The vacancy-H pair (V_Al–Hᵢ) in theta-Al₂O₃ (charge -2, Cs symmetry, local vibrational mode: the only one, mainly a stretch of O-H) was studied in RPBE at r²SCAN's lattice, where its harmonic frequency calculated in the 100-atom host supercell with one k-point equals 3670 cm^-1. The band of the Si-O stretch of O bonded to Hf and Si (mixed with the Hf-O stretch of O bonded to Hf and Si; one mode per cell) at the reacting site after the step O-HfCl3* + O → O-HfOCl2* + Cl (earlier: HfCl4 binds at O-H and loses Cl as HCl) on alpha-cristobalite SiO₂ (101) surface carrying 4.9 × 10¹⁴ single silanols/cm² (1.6 nm² per periodic cell) was studied in PBEsol (remark: such values missed their lab check in r2SCAN+rVV10; the product may have lower forms), where its harmonic normal-mode frequency equals 981 cm^-1. Within r2SCAN, the B-Be pair (B_Ga–Beᵢ) in wurtzite GaN in P6₃mc (charge +2, Cs symmetry, local vibrational mode: the 3rd highest of 13) is found to have a mode frequency (harmonic) of 827 cm^-1 and a harmonic vibrational frequency with the defect's ¹¹B replaced by ¹⁰B of 849 cm^-1. The band of the bend of GeH bonded to Ge and two Si (2 modes per cell) at the reacting site after the step SiH3CH3(g) → SiH2CH3* + H* (at two bonded surface atoms (bare Ge and bare Ge)) on otherwise H-covered Si(110) (1.3 nm² cell) was studied in r²SCAN+rVV10 (remark: the product may have lower forms), where its intensity-weighted mean harmonic frequency equals 580 cm^-1 and its harmonic wavenumber with deuterium substituted for hydrogen equals 415 cm^-1. The band of the Hf-O stretch of O bonded to Hf and two Ru (one mode per cell) at the reacting site after the step HfCl4 → HfCl3* + Cl* on Ru(0001) with 0.25 ML of O in hcp hollows, (2×2) (1.0 nm² per periodic cell) was studied in rev-vdW-DF2 (remark: such values missed their lab check in r2SCAN+rVV10; the product may have lower forms), where its harmonic normal-mode frequency equals 563 cm^-1. Within r2SCAN, the Ta-H pair (Ta_Hf–Hᵢ) in ferroelectric orthorhombic HfO₂ (charge -3, C1 symmetry, local vibrational mode: the highest of 3) is found to have a mode frequency (harmonic) of 1918 cm^-1 and a wavenumber ν̃ in the harmonic approximation for ²H on the defect's H site of 1363 cm^-1.